Computed values

LDA run on VGa2Al8 (P-1), (001) face, d_slab = 6.9 Å finished: WF = 4.57 eV
r2SCAN run on CoSe2 (Fd-3m), (001) face, d_slab = 9.6 Å finished: WF = 5.42 eV
r2SCAN run on CeO (Fm-3m), (001) surface, 7.4 Å film finished: WF = 2.33 eV
HISS run on Ru2Ni2Cu3 (R3m), (11-20) face, d_slab = 3.9 Å (remark: doubtful) finished: WF = 4.24 eV